DFT results

crystal & symmetry & case & functional & remark & result & expt. \\
\hline
In₃PSb₂(010) slab & Imm2 & thickness t = 13.4 Å & revTPSS & doubtful: it includes the strain energy of another functional's geometry & surface energy σ 0.36 J m⁻² & - \\
WTiGe₂ & Pmm2 & Ga-for-Ge substitution (Ga_Ge) (next to 6 Ge, 2 Ti and 4 W), with 6.25% gallium & PBEsol & - & near-Fermi-level density of states (DOS, window half-width ≈ 0.4 eV) 0.472 states/eV per atom & - \\
SrAl4 & I4/mmm & - & PBEsol+D3(BJ) & - & near-Fermi-level density of states (DOS, window half-width ≈ 0.4 eV) 0.294 states/eV per atom & - \\
ordered Ga₀.₇₅Al₀.₂₅As & I222 & Sn-for-Al substitution (Sn_Al), (100)-oriented, in-plane biaxial strain of +0.5%, 1 of 4 sites doped & PBEsol & - & lattice constant a 5.756 angstrom; b-axis length 5.717 angstrom; cell parameter along the c axis 11.44 angstrom; mean dopant–neighbour distance over the 4 closest atoms 2.627 angstrom; relative change in volume per atom 1.601 % & - \\
ordered Si₀.₅Ge₀.₅ & R3̄m & C-for-Ge substitution (C_Ge), -1% (0001) biaxial strain ({111} of the parent cubic lattice), 1 out of 14 replaced & PBEsol & - & lattice constant a 3.893 angstrom; cell parameter along the c axis 18.86 angstrom; mean dopant–neighbour distance over the 4 closest atoms 2.017 angstrom; relative change in volume per atom -2.314 % & - \\
Mg₃FCl₅ & P3m1 & neutral F vacancy (V_F), supercell size: 36 atoms & PBE+D3(BJ) & - & average outward displacement of the defect's nearest neighbors 0.085 angstrom; maximum host-atom displacement Δr_max 0.100 angstrom & - \\
Pb₄S₃O & Pm & - & LDA & doubtful: it includes the strain energy of another functional's geometry & formation energy -0.65 eV atom⁻¹ & - \\
Sc₂BiSbSe₄Te₂ & Cm & 2D form, 1-layer slab & LAK & - & computed band gap 1.64 eV & - \\
PtNiCu₂ & Cm & - & EAM (force field) & - & shear modulus (VRH average) 60.14 GPa; aggregate Young's modulus Y (VRH) 161.9 GPa; Poisson's ratio from the Hill-averaged bulk and shear moduli 0.346; longitudinal sound speed in the polycrystalline material 4.350 km/s; polycrystalline transverse sound velocity 2.112 km/s; θD from the mean sound velocity 311.0 K & - \\
ordered Mg₀.₅Zn₀.₅Si₀.₅Ge₀.₅O₃ & R3 & - & PBE & - & elastic modulus C33 265.9 GPa; elastic modulus C44 47.31 GPa; highest zone-center phonon frequency of the computed cell 707.2 1/cm; mixing energy relative to MgZnSi₂O₆ and MgZnGe₂O₆ in the R3 structure 6.711 meV per atom; Poisson's ratio from the Hill-averaged bulk and shear moduli 0.295; longitudinal sound speed in the polycrystalline material 7.436 km/s & - \\
SrSnP & - & (100)-cut slab, ca. 9 Å thick, in the ordered crystal's own setting, outermost Sn sites occupied by Cd & PBE+SOC & - & computed band gap 0.00 eV & - \\
tantalum pentoxide (Ta₂O₅) & Cmmm & Mo-for-Ta substitution (Mo_Ta), 1/8 substitution & PBE & - & total magnetic moment per cell 1 Bohr magnetons; max. atomic spin moment ms 0.774 Bohr magnetons & - \\
chromium (Cr) & Im3̄m & (111) slab, thickness t = 4.9 Å & AM05 & - & computed band gap 0.00 eV & bulk Cr (bcc, Im-3m): band gap = 0 eV (a metal, no gap) \\
ordered Li₀.₅Na₀.₅AgO & C2/c & Pb-for-Li substitution (Pb_Li), 1/4 substitution & PBE+rVV10L & doubtful: it includes the strain energy of another functional's geometry & substitution energy 2.50 eV & - \\
ordered Mg₀.₅Zn₀.₅ & - & (100)-cut slab, ~8 Å slab cut parallel to {11-20} of the hexagonal parent structure, with In occupying the outermost Mg sites & PBEsol & - & work function φ 4.06 eV & - \\
ZrNb3Si2C6 & P3m1 & N substituting for C (site 3 of 6), 1 in 18 & r2SCAN & - & lattice constant a 3.300 angstrom; cell parameter along the c axis 16.79 angstrom; mean dopant–neighbour distance over the 4 closest atoms 2.004 angstrom; relative change in volume per atom -0.550 % & - \\
PdAuSn₈ & C2 & Sb-for-Sn substitution (Sb_Sn) (site 2 of 2), 1/24 substitution & PBEsol & - & substitution energy 0.19 eV & - \\
Pb₅SnS₄Se₂ & P1 & neutral Pb vacancy (V_Pb) (site 2 of 5), pure-element reservoirs, 36-atom supercell & optB86b-vdW & doubtful: it includes the strain energy of another functional's geometry & defect formation energy 1.68 eV & - \\
SnGeSSe & Pm & sheet, 4 layers & HSE06 & doubtful & valence band maximum below the vacuum level 5.29 eV & - \\
ScInAlN3 & P3m1 & - & revPBE & doubtful: it includes the strain energy of another functional's geometry & formation energy -0.85 eV atom⁻¹ & - \\
actinium (Ac) & Fm3̄m & (110) slab, thickness t = 7.8 Å & PET-MAD-S 1.6 (machine-learned potential) & - & surface energy σ 0.68 J m⁻² & - \\
BeZnO₂ & I4̄2d & Ag-for-Zn substitution (Ag_Zn), 1/10 substitution & PBE+D3(BJ) & - & total magnetic moment per cell 0.999 Bohr magnetons; max. atomic spin moment ms 0.322 Bohr magnetons & - \\
boron phosphide (BP) & P6₃/mmc & 2D form, 3L & LDA & - & cleavage energy 0.19 J m⁻² & - \\
Au₄In₇Sb & Amm2 & neutral Au-on-In antisite (Au_In) (site 3 of 5), supercell size: 24 atoms & PBEsol & - & average outward displacement of the defect's nearest neighbors -0.043 angstrom; maximum host-atom displacement Δr_max 0.111 angstrom & - \\